DFT results

Hf<sub>3</sub>SiC<sub>4</sub> (#160) by r²SCAN -> formation energy from the elements -0.6 eV/atom
AgCu<sub>2</sub>TaTeSe<sub>3</sub> (#8) by r²SCAN -> K<sub>0</sub> 31 GPa
post-perovskite CaPtO<sub>3</sub>, temperature: 300 by r²SCAN -> largest eigenvalue of κ<sub>lat</sub> (r2SCAN, phonon BTE, T = 300 K) 46.50 W/m·K, isotopically pure average lattice thermal conductivity at 300 K (r2SCAN, BTE) 27.32 W/m·K, relative weight of four-phonon processes in the scattering of heat-conducting phonons at 300 K (r2SCAN Boltzmann transport) 4.7 %, MFP below which phonons contribute 50% of κ<sub>lat</sub> at 300 K (r²SCAN, BTE) 48.5 nm, BTE-calculated LTC along the a axis at 300 K using r2SCAN 46.50 W/m·K, κ<sub>L</sub> along b at 300 K (r2SCAN, phonon BTE) 12.21 W/m·K
ZnIn<sub>6</sub>Pb<sub>4</sub> (#139) by r²SCAN -> K<sub>0</sub> 38 GPa
LiMg2AlSe4 (I-42m) by HSE -> theoretical band gap 3.8 eV
LuCoTe (#216), temperature: 300, bands: hse06, carriers: holes, doping: 19 by perturbation theory (r2SCAN) -> high-frequency dielectric constant used as input to AMSET 17.3
CuFeTeSe (#25) by r²SCAN -> ρ 5.75 g/cm^3, decomposition energy ΔE<sub>d</sub> (compound minus competing phases) 65 meV per atom, cohesion energy 3.55 eV/atom
Y<sub>2</sub>AgGe<sub>3</sub> (#187) by r²SCAN -> volume per atom 21 Å³ per atom
gadolinium titanate pyrochlore, element: Gd by harmonic phonons (r2SCAN+U, with PBEsol's Born charges) -> minimum Γ-point optical phonon frequency using r2SCAN with a Hubbard U correction (imaginary modes negative) 28 cm⁻¹, highest zone-centre mode frequency from r²SCAN+U, neglecting LO–TO splitting 767 cm⁻¹, lowest vibrational frequency among modes that double the unit cell (r2SCAN with Hubbard U, negative for an unstable mode) 29 cm⁻¹, largest imaginary phonon frequency (r2SCAN+U, reported as negative, 0 if none) 0 cm⁻¹, highest r2SCAN+U phonon frequency 794 cm⁻¹, mean phonon wavenumber at the r²SCAN+U level 336 cm⁻¹
BeB<sub>11</sub>C<sub>3</sub> (#8) by r²SCAN -> site magnetic moment (max.) 0.22 μ_B, μ<sub>0M</sub> 0.00 T, min(E<sub>non</sub>-FM) − E<sub>FM</sub> -55 meV per magnetic atom
Cd<sub>2</sub>Te<sub>3</sub>I<sub>2</sub>Br<sub>2</sub> (#164) by r2SCAN+rVV10 -> net spin moment 0.0 μ_B/atom
Mn2Fe3Pd3 (P-4m2) by r²SCAN -> net spin moment 2.3 μ_B/atom
Ta<sub>2</sub>MoC<sub>3</sub> (#194) by r²SCAN -> ρ 12.64 g/cm^3, decomposition energy ΔE<sub>d</sub> (compound minus competing phases) 68 meV per atom, cohesion energy 7.84 eV/atom, N(E<sub>F</sub>) 0.27 per eV per atom
InSbS3 (Pnma) by HSE -> theoretical minimum direct band gap 2.27 eV
Ti<sub>4</sub>SnTe (#107) by r2SCAN+rVV10 -> ρ 6.37 g/cm^3, decomposition energy ΔE<sub>d</sub> (compound minus competing phases) 55 meV per atom, cohesion energy 4.71 eV/atom, N(E<sub>F</sub>) 0.57 per eV per atom
K<sub>6</sub>AlO<sub>3</sub> (#12), wavelength: 633, thickness: 10 by r²SCAN -> lowest of the three principal plasma energies 1.66 eV, intermediate-to-maximum principal plasma frequency ratio 0.83, reflectance R at λ = 633 nm 64 %, quasi-static Q<sub>LSPR</sub> (−ε<sub>1</sub>/ε<sub>2</sub>) at 633 nm 2.02, CIE L* 71, a* 10
Th5Sn3B (P63/mcm), spin-orbit: if heavy by the Boltzmann equation for a metal (r2SCAN, scaled by Ziman's formula, with PBEsol's spin-orbit correction) -> phonon-limited resistivity at 77 K from the Ziman formula (r2SCAN, including any spin-orbit correction) 24.26 μΩ-cm
PbSn<sub>2</sub>GeTe<sub>4</sub> (#8), temperature: 600, bands: hse06 by Boltzmann transport at a constant relaxation time (r2SCAN's bands fitted to HSE06's, with spin-orbit coupling) -> Seebeck coefficient α (no doping, 600 K) 50 uV/K
WPtP (#62), (001) face by GGA-PBEsol -> work function 5.1 eV
LiCuAsP3 (P21) by r2SCAN+rVV10 -> modulus of rigidity (G) 37 GPa, Young's modulus of elasticity 95 GPa
Sr<sub>2</sub>VWO<sub>6</sub> (#123) by r²SCAN -> K<sub>0</sub> 176 GPa
Cu<sub>3</sub>Au<sub>3</sub>Nb<sub>2</sub>Se<sub>8</sub> (#16) by HSE -> theoretical minimum direct band gap 1.90 eV
Zn<sub>4</sub>ZrTi<sub>3</sub>N<sub>8</sub> (#8) by r2SCANh -> theoretical band gap 2.1 eV
Zn<sub>2</sub>InSbO<sub>6</sub> (#146) by HSE -> decomposition energy ΔE<sub>d</sub> (compound minus competing phases) 41 meV per atom